First-principles data

compound; space group; functional; result
CrIrAl5; P4/mmm; DFT (r2SCAN); "colour CIELAB (L*) 78; colour CIELAB (a*) 0.00; colour CIELAB (b*) 5; colour CIELAB (C*) 5"
Ta4ZnC2As; P-6m2; DFT (r2SCAN); mean interband ε2 from 800 to 2500 nm 33